First-principles data

With rev-vdW-DF2, we obtain for HCN adsorbed on (111)-oriented, Al/Sc-terminated Al3Sc after prior adsorption of 12.1 N atoms per nm² (slab area 1.16 × 10⁻¹⁴ cm² per cell) (remark: the surface itself rearranges; the layer has a lower arrangement that the search missed; may include a further rebuilding of the surface) a shortest interfacial C–Al bond, adsorbate C to surface Al of 2.00 angstrom, a shortest interfacial C–Sc bond, adsorbate C to surface Sc of 2.65 angstrom, a shortest interfacial N–Al bond, adsorbate N to surface Al of 1.91 angstrom, a shortest interfacial N–Sc bond, adsorbate N to surface Sc of 2.09 angstrom, a C-H bond length of the adsorbed species of 1.11 angstrom and a C-N bond length of the adsorbed species of 1.55 angstrom.

Calculations on CH3CCH adsorbed on Al/Cu-terminated θ-CuAl2(101) with rev-vdW-DF2 yield a shortest interfacial C–Al bond, adsorbate C to surface Al of 2.00 angstrom, a shortest interfacial C–Cu bond, adsorbate C to surface Cu of 2.15 angstrom, a maximum C-H bond length within the adsorbate of 1.11 angstrom and a max. C-C bond length (adsorbate) of 1.51 angstrom.